Computed values

15R-zinc sulphide, (0001) in-plane biaxial strain of +3%
functional: DFT (LDA)
strain energy: 17.10 meV/atom
avg. in-plane stress (+ = tension): 4.693 GPa

ZnTeO₄ (P2/c, monoclinic), (010) in-plane biaxial strain of +1.2%
functional: DFT (r2SCAN)
calculated minimum direct band gap: 1.707 eV

WPt2Cu (Pmmm)
functional: DFT (r2SCAN)
ΔEf: -0.2 eV/atom

In₄N₂PAs (Cm, monoclinic)
functional: PET-OMat-S (machine-learned potential)
cell volume per atom: 22 Å^3/atom

AuGaSe₂ (I-42d, tetragonal)
functional: DFT (r2SCAN)
ΔEf: -0.4 eV/atom

TaAsO₅ (P4/n, tetragonal)
functional: DFT (LDA)
calculated bandgap energy: 3.5 eV

AlPt2Zn2Ga2 (R-3m), on the lattice of MgPt2Zn2Ga2
functional: SCAN
calculated bandgap energy: 0.0 eV

SrTiO₃ (STO) (R-3c, rhombohedral)
functional: hybrid DFT (HSE06)
unit-cell edge length a: 5.512 Å
c: 13.50 Å
calculated density: 5.147 g cm⁻³
avg. NN distance rNN: 2.098 Å
experiment: SrTiO3 (Pm-3m): density 5.13 g/cm³ (specific gravity)